First-principles data

aqueous conversion of [Ce(H2PO4)2(H2O)6]⁺ (square antiprismatic, doublet, ligand bound by 2 phosphoryl O, protonated at phosphoryl O ×4) to [Ce(H2PO4)2(H2O)5]⁺ (capped trigonal prismatic, doublet, ligand bound by 2 phosphoryl O, protonated at phosphoryl O ×4), balanced by liquid water; ligand, in any protonation state: phosphate | PBE0-D3(BJ)/SMD//B3LYP-D4 with no outer waters (remark: not checked against measurements) | standard Gibbs energy difference (products − reactants) at 25 °C: 4.5 kJ/mol